Computed values

SnGeSiO6 [P2, No. 3] by HSE06@PBE → theoretical band gap 4.56 eV
calcium nickel chromium oxide (CaNi3Cr4O12) [Im-3, No. 204] by PBE+U → volume 10.1 Å³ per atom
germanium dioxide (GeO2) [I41/amd, No. 141] by MACE-MPA-0+D3(BJ) (machine-learned potential) → energy relative to the P6222 structure -65.40 meV/atom
FeNi2O4 [Fd-3m], -2.25% biaxial strain in the (001) plane, other dimensions held by DFT (PBEsol) (remark: doubtful) → mean distance to the nearest neighbour 1.809 Å, shortest distance from Ni to its first shell of neighbours 1.932 Å, longest distance from Ni to its first shell of neighbours 1.944 Å